Simulation summary

We ran r2SCAN-D4//ωB97X-D3(BJ) on gaseous In(MeCp) (name: (methylcyclopentadienyl)indium) (remark: not checked against measurements; more diffuse functions might bind the anion more; the ion is at best metastable) and found that its adiabatic electron affinity (AEA) is -0.10 eV and its anion vertical electron detachment energy (VEDE) is 0.23 eV.

When gaseous NFCl (name: chlorofluoronitrogen) is calculated with B2GP-PLYP-D3(BJ)//ωB97X-D3(BJ) (remark: not checked against measurements; a ground state's spin is unsure), the AEA (anion consists of loosely bound fragments) is 1.75 eV and the vertical detachment energy of the anion (weakly bound fragments) is 3.55 eV.

When gaseous Zr(NMe2)3 (name: tris(dimethylamido)zirconium) is calculated with PBE0-D3(BJ)//ωB97X-D3(BJ) (remark: not checked against measurements; more diffuse functions might bind the anion more), the adiabatic electron affinity (AEA) is 0.08 eV and the anion vertical electron detachment energy (VEDE) is 0.04 eV.

When gaseous GeCl2(NiPr2) (name: dichloro(diisopropylamido)germanium) is calculated with ωB97M-V//ωB97X-D3(BJ) (remark: not checked against measurements), the adiabatic electron affinity (AEA) is 3.10 eV.

We ran PBE0-D3(BJ)//ωB97X-D3(BJ) on gaseous Si(CF3)4 (name: tetrakis(trifluoromethyl)silane) (remark: this method's mean absolute error is over its lab check's limit) and found that its adiabatic electron affinity (AEA) is 1.35 eV.

We ran ωB97M-V//ωB97X-D3(BJ) on gaseous (CF3)2COH (remark: not checked against measurements) and found that its adiabatic electron affinity (AEA) is 2.10 eV.

We ran B2GP-PLYP-D3(BJ)//ωB97X-D3(BJ) on gaseous Al(iPr)3 (name: triisopropylaluminium) (remark: not checked against measurements) and found that its adiabatic electron affinity (AEA) is 0.19 eV and its anion vertical electron detachment energy (VEDE) is 0.86 eV.

We ran CCSD(T)//ωB97X-D3(BJ) on gaseous SiMe2 (name: dimethylsilicon) and found that its adiabatic electron affinity (AEA) is 0.45 eV.

When gaseous CF2Cl (name: chlorodifluoromethyl radical) is calculated with PBE0-D3(BJ)//ωB97X-D3(BJ) (remark: this method's mean absolute error is over its lab check's limit), the adiabatic electron affinity (AEA) is 1.80 eV.

When gaseous BH3(thf) (name: trihydrido(tetrahydrofuran)boron) is calculated with r2SCAN-D4//ωB97X-D3(BJ) (remark: not checked against measurements; the ion is at best metastable; a dipole-bound anion wouldn't show in this basis), the AEA (anion consists of loosely bound fragments) is -0.29 eV.

When gaseous NbCl (name: niobium monochloride) is calculated with PBE0-D3(BJ)//ωB97X-D3(BJ) (remark: not checked against measurements; a ground state's spin is unsure), the adiabatic electron affinity (AEA) is 1.11 eV and the anion vertical electron detachment energy (VEDE) is 1.26 eV.

We ran ωB97M-V//ωB97X-D3(BJ) on gaseous SiH2(tBu) (name: (tert-butyl)dihydridosilicon) and found that its adiabatic electron affinity (AEA) is 1.39 eV.

We ran ωB97M-V//ωB97X-D3(BJ) on gaseous W(CO)(N2) (name: carbonyl(dinitrogen)tungsten) (remark: not checked against measurements; a ground state's spin is unsure; spin-contaminated) and found that its adiabatic electron affinity (AEA) is 1.49 eV.

When gaseous IrCp(py) (name: (cyclopentadienyl)(pyridine)iridium) is calculated with PBE0-D3(BJ)//ωB97X-D3(BJ) (remark: not checked against measurements; the ion is at best metastable; a dipole-bound anion wouldn't show in this basis), the electron affinity (adiabatic, anion rearranged) is 0.08 eV.

When gaseous MoCl (name: molybdenum monochloride) is calculated with CCSD(T)//ωB97X-D3(BJ) (remark: not checked against measurements; a ground state's spin is unsure), the adiabatic electron affinity (AEA) is 1.23 eV and the anion vertical electron detachment energy (VEDE) is 1.42 eV.

We ran r2SCAN-D4//ωB97X-D3(BJ) on gaseous HfEt(NMe2) (name: (dimethylamido)(ethyl)hafnium) (remark: not checked against measurements; the spin-orbit correction may lower a closed shell slightly too much; more diffuse functions might bind the anion more) and found that its adiabatic electron affinity (AEA) is 0.30 eV.